Simulation summary

At the PET-OMat-S (machine-learned potential) level, CuIn2AsTe2 (space group I-4m2) shows a K_0 of 45 GPa.

According to HSEsol, the (100) face of Mg4Sn3 (space group Immm) (film thickness 8.1 Å) has a workfunction of 3.6 eV.

According to DFT-r2SCAN, the (100) surface of MoRu4Al3 (space group I4/mmm) (8.5 Å film) has a surface energy per unit area of 2.6 J/m^2.

According to DFT-PBEsol, the (001) surface of TiVSn (space group I4/mmm) (7.1 Å film) has a workfunction of 4.2 eV.

According to HSE12s, NiAu2Sn4 (space group C2/m) has a density of electronic states g(E) within roughly 0.2 eV on either side of the Fermi level of 0.320 states/eV per atom.

According to DFT-r2SCAN, substitutional silver on the sodium site in KNa2BO3 (space group Pmmn) (substituted fraction x = 1/8) has a computed widest band gap in the vicinity of the Fermi level of 2.857 eV and a computed energy gap between occupied and unoccupied states of 2.857 eV.

At the SOGGA level, Ag2Cu7 (space group C2/m) shows a density of electronic states g(E) within roughly 0.4 eV on either side of the Fermi level of 0.302 states/eV per atom.

According to HISS, neutral antisite strontium on the magnesium sublattice (5-fold site) in Sr2Mg3GaSn4 (space group P-4m2) (cell size N_atoms = 30) has a density of electronic states g(E) within roughly 0.4 eV on either side of the Fermi level of 0.200 states/eV per atom.

According to DFT-r2SCAN, a neutral copper vacancy defect (site 4 of 5) in LaCu10In (space group Pmmm) (cell size N_atoms = 24) has a density of electronic states g(E) within roughly 0.4 eV on either side of the Fermi level of 0.397 states/eV per atom.

According to DFT-PBEsol, substitutional silver on the palladium site (site 4 of 4) in Fe2Pd9Bi (space group P4/mmm) (substituted fraction x = 1/18) has a density of electronic states g(E) within roughly 0.4 eV on either side of the Fermi level of 0.863 states/eV per atom, a spin polarization around the Fermi energy of -44.08 %, a total spin magnetic moment of the cell of 17.5 Bohr magnetons and a maximum local spin moment of 3.385 Bohr magnetons.

At the DFT-HSE06 level, a neutral silver vacancy defect (next to 12 Ag) in CrAg7 (space group Fm-3m) (cell size N_atoms = 32) shows a density of electronic states g(E) within roughly 0.4 eV on either side of the Fermi level of 0.251 states/eV per atom, a spin polarization around the Fermi energy of -5.40 %, a total spin magnetic moment of the cell of 18.82 Bohr magnetons and a maximum local spin moment of 4.298 Bohr magnetons.

According to DFT-HSE06, Ba8Pt3S (space group R-3m) has an E_form of -0.9 eV/atom.

According to DFT-PBEsol, a slab model of the (100) surface of SrAg2GaSi (ca. 9 Å thick, in the ordered crystal's own setting, outermost Ag sites occupied by Pd) has an average nearest-neighbor distance ⟨d_NN⟩ of 2.607 Å, a vertical distance between the top and bottom atoms of 6.886 Å and a distance from a substituted site to the nearest host atom in the film of 2.382 Å.

According to rVV10, NbW4S8Se2 (space group Cm) has an atomic volume of 19 A^3/atom.

At the DFT-PBEsol level, LaRhSi2 (space group P21/m) shows a lowest ω_opt(Γ) (< 0 if imaginary) of 94.42 cm⁻¹.

At the HSE12s+SOC level, the (110) face of Pt3CuAl2 (space group P4/mmm) (film thickness 4.0 Å) (remark: doubtful: it includes the strain energy of another functional's geometry) shows a surface energy per unit area of 1.6 J/m^2.

According to DFT (LDA), a sheet of TiSn2S6 has an electron affinity χ of 6.5 eV.

According to DFT-PBEsol, the (10-11) face of LaY4Al2 (space group R-3m) (film thickness 9.0 Å) has a workfunction of 2.9 eV.

According to DFT-HSE06, substitutional lead on the aluminum site in monoclinic Na3AlF6 (substituted fraction x = 1/4) (remark: doubtful: two programs disagree under PBEsol) has a substitution energy E_sub of 8.2 eV.

At the DFT-PBEsol level, Cs2CrF6 (space group Fm-3m) shows a maximum local spin moment of 1.688 Bohr magnetons.

At the DFT (LDA) level, Cd2HgO3 (space group Imm2) (remark: without LO-TO splitting) shows a maximum zone-center phonon frequency (no LO-TO splitting) of 462 cm⁻¹.

At the HISS level, substitutional hafnium on the zirconium site in ZrIr3B4 (space group P63/m) (25% Hf-doped) shows a density of electronic states g(E) within roughly 0.4 eV on either side of the Fermi level of 0.196 states/eV per atom.

At the HSE12s level, the (100) face of BaPd2Sb2 (space group P4/nmm) (film thickness 7.1 Å) shows a density of electronic states g(E) within roughly 0.2 eV on either side of the Fermi level of 0.556 states/eV per atom.

According to RPA@r²SCAN, TaVMnOs (space group I4/mmm) has a Ta2MnOs–V2MnOs mixing energy (P4/mmm endmembers as reference) of 21.99 meV/atom.

According to DFT-HSE06, N substituting for S in K2Li2SSe (space group P4mm) (1 in 4) has a unit cell dimension a of 4.368 Å, a unit-cell edge length c of 7.099 Å, a ⟨d_NN⟩ (dopant site, 4-fold coordination) of 2.111 Å and a relative change in volume per atom of -1.713 %.

At the WC level, the (001) face of Ti2VGe6 (space group C222) (film thickness 13.4 Å) shows a density of electronic states g(E) within roughly 0.2 eV on either side of the Fermi level of 0.694 states/eV per atom.

At the r²SCAN+SOC level, substitutional lead on the silicon site (4-fold site) in Ca2Ni4AlSi3 (space group C222) (substituted fraction x = 1/9) shows a substitution energy E_sub of 1.4 eV.

According to DFT-r2SCAN, substitutional sulfur on the oxygen site (site 2 of 3) in Pb3Hf2SnO9 (space group P3m1) (substituted fraction x = 1/18) has a unit cell dimension a of 5.885 Å, a unit-cell edge length c of 7.262 Å, a ⟨d_NN⟩ (dopant site, 2-fold coordination) of 2.548 Å and a relative change in volume per atom of 3.109 %.

According to DFT-HSE06, the (100) face of In4S3Se3 (space group C2) (film thickness 19.6 Å) has an average nearest-neighbor distance ⟨d_NN⟩ of 2.561 Å, a film thickness (nucleus to nucleus) of 18.06 Å and a shortest interatomic distance of 2.476 Å.

At the r²SCAN+SOC level, the (010) face of In3NAsSb (space group Cm) (film thickness 6.1 Å) shows an electron affinity χ of 4.2 eV.

At the PET-OMAD-S (machine-learned potential) level, the (311) face of fluorite-type PtSn2 (space group Fm-3m) (film thickness 3.9 Å) shows a surface energy per unit area of 1.0 J/m^2.

According to DFT-r2SCAN, Si substituting for As in TaNbCAs (space group P-3m1) (1 in 8) has a unit cell dimension a of 3.330 Å, a unit-cell edge length c of 11.86 Å, a ⟨d_NN⟩ (dopant site, 6-fold coordination) of 2.643 Å and a relative change in volume per atom of -0.392 %.